Simulation summary

Calculations on the RbTbS2(10-14) surface [R-3m] with DFT-r2SCAN yield a surface energy of 0.40 J/m^2.
Calculations on K2Na2Bi2Si2O7(CO3)2 [C2] with r2SCAN+rVV10 yield a total magnetic moment per atom of 0.00 μB/atom.
With DFT-HSE06, we obtain for Nd4O5Te [P-3m1] (remark: 4f levels left out) a calculated band-gap energy of 1.62 eV.
With DFT-r2SCAN, we obtain for the TiVCo2SnBi(113) surface [P-4m2] (spin-restricted) a surface energy of 1.87 J/m^2.
With DFT-r2SCAN, we obtain for TiCl3F [I41/a] a V/N of 25.0 Å³ per atom.
With DFT-r2SCAN, we obtain for the MgTiTa2N4(01-13) surface [P-3m1] a work function of 3.34 eV.
With LAK, we obtain for Mg7Be7Al3Si16P31 [P1] a V/N of 19.2 Å³ per atom.
With DFT-r2SCAN, we obtain for the Ag20Ge10OS20(1-10) surface [P-1] a valence band maximum below the vacuum level of 4.71 eV.
With DFT-r2SCAN, we obtain for MgB2C2 [Pnnm] a total magnetic moment per atom of 0.00 μB/atom.
Calculations on Ba2(O2)(OH)2 [C2/m] with a learned potential, harmonic, on a structure that the potential relaxed and DFT didn't yield a MLIP-predicted lowest ω_opt(Γ) (< 0 if imaginary) of 51 cm-1, a ML-potential frequency of the top Gamma-point phonon excluding the LO shift of 3682 cm-1, a phonon ω_min over cell-doubling q (ML potential, < 0 if imaginary) of -53 cm-1, a MLIP minimum phonon frequency ω_min (negative if imaginary, otherwise 0) of -53 cm-1 and a maximum phonon frequency (machine-learning potential) of 3693 cm-1.
Calculations on the Cd6ZnSb2Te4(10-3) surface [P21/c] with r2SCAN+rVV10 yield a surface energy of 0.55 J/m^2.
With DFT-r2SCAN, we obtain for the hydrogen interstitial in ScCo2P2 [I4/mmm] (remark: in a cell of 40 atoms) a binding energy of an extra hydrogen atom to the host lattice of -1.06 eV and a lattice volume expansion due to a single hydrogen interstitial of 3.2 Å3.
Calculations on VRu3 [C2/m] with DFT-r2SCAN yield a formation energy of -0.04 eV atom⁻¹.
With DFT-r2SCAN, we obtain for Ta2VCo3 [P63/mmc] (remark: the magnetic order is undecided) an energy by which FM order is favored over the best competing order of 2 meV per magnetic atom.
With the RPA on formation and cohesion (on r2SCAN's orbitals), we obtain for Co2HfGe [P63/mmc] a RPA cohesive energy of 5.01 eV atom⁻¹.
Calculations on Ba3InAs3 [Pnma] with DFT-HSE06 yield a calculated band-gap energy of 1.07 eV.